non-spin-polarized r²SCAN+rVV10//rev-vdW-DF2 gives the reaction Al(CH3CH(CH2)CH3)* → Al* + CH3CH(CH2)CH3* on RuAl(110) (remark: the same calculation in rev-vdW-DF2 missed its lab check; these minima needn't be the lowest) a forward barrier height from the neighboring reactant-side minimum to the saddle point of 0.571 eV and a reverse reaction barrier, E$_{b}$,rev, from the minimum reached by downhill relaxation from the TS to the product side of 0.373 eV.